Task: estimate the r²SCAN result for CaAl2Si2O8 in P-3c1.
Answer: net spin moment 0.00 Bohr magnetons per atom

Task: estimate the r²SCAN result for orthorhombic ReCoNi2 in Pmmn.
Answer: net spin moment 0.00 Bohr magnetons per atom

Q: What does r²SCAN give for orthorhombic Rh3Be5Si in Amm2?
A: The net spin moment is 0.00 Bohr magnetons per atom.

Q: What does r²SCAN give for orthorhombic TaCo3Ir in Cmmm?
A: The net spin moment is 0.79 Bohr magnetons per atom.

Q: What does r2SCAN+rVV10 give for tetragonal KNiBr3 in I4/mcm?
A: The net spin moment is 0.00 Bohr magnetons per atom.

Q: What does HSE give for fluorite-type strontium fluoride?
A: The net spin moment is 0.00 Bohr magnetons per atom.

Task: estimate the r²SCAN result for G-phase Nb6Fe16Si7.
Answer: net spin moment 0.00 Bohr magnetons per atom

Task: estimate the r²SCAN result for monoclinic NaClF2 in C2/m.
Answer: net spin moment 0.00 Bohr magnetons per atom

Task: estimate the GGA-PBE result for tetragonal KCd4P3 in P4/mmm.
Answer: net spin moment 0.00 Bohr magnetons per atom

Q: What does r²SCAN give for triclinic AgPbF6 in P-1?
A: The net spin moment is 0.00 Bohr magnetons per atom.

Q: What does HSEsol give for monoclinic InAlTe3 in Cc?
A: The net spin moment is 0.00 Bohr magnetons per atom.

Q: What does GGA-PBE give for rhombohedral Hf3Co7Be2 in R-3m?
A: The net spin moment is 0.22 Bohr magnetons per atom.

Task: estimate the r²SCAN result for LiO3 in I41md (remark: the magnetic order is undecided).
Answer: net spin moment 0.25 Bohr magnetons per atom

Task: estimate the r2SCAN+rVV10 result for trigonal tantalum dioxyfluoride in P3_121.
Answer: net spin moment 0.00 Bohr magnetons per atom

Task: estimate the GGA-PBE result for monoclinic Ag3Hf2F14 in C2/m.
Answer: net spin moment 0.00 Bohr magnetons per atom

Q: What does r2SCAN+rVV10 give for AcAuSn in F-43m?
A: The net spin moment is 0.00 Bohr magnetons per atom.

Task: estimate the r²SCAN result for LiNbO3 in Cm.
Answer: net spin moment 0.00 Bohr magnetons per atom

Q: What does r²SCAN give for orthorhombic SrBiTe in Pmn2_1?
A: The net spin moment is 0.00 Bohr magnetons per atom.

Q: What does r²SCAN give for TiZnGe in P63/mmc?
A: The net spin moment is 0.16 Bohr magnetons per atom.

Q: What does r2SCAN+rVV10 give for tetragonal PdTl2Pb in I4/mcm?
A: The net spin moment is 0.00 Bohr magnetons per atom.

Task: estimate the r²SCAN result for Y3AlO6 in Cmc21.
Answer: net spin moment 0.00 Bohr magnetons per atom

Task: estimate the r²SCAN result for monoclinic CsGaSe2 in C2/c.
Answer: net spin moment 0.00 Bohr magnetons per atom

Q: What does HSE give for monoclinic LiMg4GaO6 in C2/m?
A: The net spin moment is 0.00 Bohr magnetons per atom.

Q: What does r²SCAN give for monoclinic EuSbO4 in C2/c?
A: The net spin moment is 1.00 Bohr magnetons per atom.